Computed values

C11H8BrN3O (P-1, No. 2) (at 4 GPa) was studied in r²SCAN+D3(BJ) (remark: doubtful), where its average electron effective mass equals 2.31 m0.
Pb2Li2STeF2 (P4mm) was studied in DFT (LDA), where its average electron effective mass equals 0.27 m0.
Within vdW-DF-C09, BaP3 (P21/c) is found to have an average electron effective mass of 0.69 m0.
Within DFT (r2SCAN), CdPbSe2 (P3m1, No. 156) is found to have an average electron effective mass of 0.25 m0.
As6BiNa3Se12 (P-3, No. 147) was studied in DFT-PBEsol, where its average electron effective mass equals 0.25 m0.
BaIn2O4 (I4/mmm, No. 139) was studied in PBEsol+D3(BJ), where its average electron effective mass equals 0.23 m0.
CuHfLiS4Zn (P222, No. 16) (uniaxial strain ∥ [010]: +2%, transverse dimensions constant) was studied in TPSS, where its average electron effective mass equals 0.52 m0.
Within DFT (r2SCAN), Al2AsInP2 (P3m1, No. 156) is found to have an average electron effective mass of 0.38 m0.
Within SCAN, PbS3Zn2 (P-3m1, No. 164) (remark: doubtful: the gap is so narrow that the bands may be inverted) is found to have an average electron effective mass of 0.21 m0.
alpha-BeI2 was studied in rev-vdW-DF2, where its average electron effective mass equals 0.92 m0.
C22H24Te4 (P-1, No. 2) was studied in DFT (LDA), where its average electron effective mass equals 4.17 m0.
Al3N9OSi5 (Pbcm, No. 57) was studied in DFT (r2SCAN), where its average electron effective mass equals 0.35 m0.
AgClH2O (Pmma, No. 51) (-1% isotropic strain within the (001) plane) was studied in DFT-PBEsol, where its average electron effective mass equals 0.35 m0.
FNa3Te (Pm-3m, No. 221) (+1.5% isotropic strain within the (001) plane) was studied in DFT (LDA), where its average electron effective mass equals 0.22 m0.
CsI3 (R-3m) was studied in hybrid DFT (HSE06), where its average electron effective mass equals 0.89 m0.
Cl6InTl (R-3, No. 148) was studied in DFT (r2SCAN), where its average electron effective mass equals 0.47 m0.